rutile SnO2, substitutional indium on the tin site, net charge 0, electron spin 1/2, roughly Cs local symmetry
functional: DD-PBE0 on HSE06 geometries
net spin on all the In atoms: 0.00 electrons
net spin on all the O atoms: 1.02 electrons
net spin on all the Sn atoms: -0.01 electrons

zinc-blende InP (space group F-43m), Mn on In's site, charge -1, spin 5/2, about Td symmetry
functional: r²SCAN on HSE06 geometries
net spin on all the In atoms: 0.19 electrons
net spin on all the Mn atoms: 4.57 electrons
net spin on all the P atoms: 0.24 electrons